Calculated properties

| Crystal | Space group | Case | Theory | Remark | Surface energy [J m-2] |
|---|---|---|---|---|---|
| Li3Cd6In3Te4Se8(1 0 3) | #81 | - | r2SCAN+rVV10 | - | 0.50 |
| Na23Sb7S32(0 1 0) | #5 | - | DFT (r2SCAN) | - | 0.26 |
| PtTlBi | F-43m | (110) surface | r2SCAN+rVV10 | - | 0.67 |
| TiGeTe(0 0 1) | #129 | - | DFT (r2SCAN) | - | 0.07 |
| V-Re compound V2Re | #164 | (01-12) facet | DFT (r2SCAN) | - | 3.31 |
| BiTe | P-3m1 | (0001) surface | DFT (PBEsol) | - | 0.09 |
| ordered Cs2Li2CuGaSe2.5S1.5(2 4 1) | #5 | - | DFT (r2SCAN) | may be polar | 0.33 |
| LaBiMgTiO6 | R3 | (01-12) surface | DFT (r2SCAN) | - | 0.97 |
| potassium nickel oxide KNi4O8 | #166 | (0001) facet | r2SCAN+U+rVV10 | - | 0.36 |
| alpha-ThSi2-type LaSi2(1 0 3) | - | - | DFT (r2SCAN) | - | 0.84 |
| PbMg3Ti4O12 | Im-3 | (211) surface | DFT (r2SCAN) | perhaps lowered by a distortion | 1.19 |
| zinc beryllium sulfide ZnBe2S3 | #9 | (1 0 1) facet | DFT (r2SCAN) | - | 0.62 |
| Na2Sr5Ca4Sn3O4(1 0 0) | #65 | - | r2SCAN+rVV10 | - | 0.87 |
| WTeSe(10-15) | #187 | - | r2SCAN+rVV10 | may be polar | 0.82 |
| TaNb4S4 | I4/m | (110) surface | DFT (PBEsol) | - | 1.04 |
| Zn2InCl5 | Fd-3m | (111) surface | r2SCAN+rVV10 | may be polar | 0.30 |
| titanium phosphide Ti4P3 | #220 | (4 1 1) facet | DFT (r2SCAN) | - | 1.66 |
| Ba7Ge2S6(1 0 1) | #44 | - | DFT (r2SCAN) | - | 0.36 |
| Cd6Te5S | P31m | (21-30) surface | r2SCAN+rVV10 | - | 0.36 |
| NbMoO4 | P21 | (010) surface | DFT (r2SCAN) | - | 1.35 |
| Fe-Co-Al compound Fe7Co8Al | #221 | (1 1 0) facet | DFT (r2SCAN) | - | 2.67 |
| Li3Ca2PN4(1 0 -1) | #11 | - | DFT (r2SCAN) | - | 1.01 |
| La2Ni5P5 | I4/mmm | (001) surface, no spin | DFT (r2SCAN) | - | 0.70 |
| Cs2Sc6Se6S3(0001) | #162 | - | r2SCAN+rVV10 | - | 0.34 |